Simulation summary

| Formula | Case | Functional | Remark | ΔE, separated reactants → separated products [eV] |
|---|---|---|---|---|
| amorphous SiO2 surface with an OH density of 4.1 nm⁻² | reaction OH* + aniline → NHPh* + H2O, 1.45 nm² cell | optB88-vdW//r2SCAN+rVV10 | not checked against measurements; one patch of a glass that a learned potential made; the slab has a lower form | 0.40 |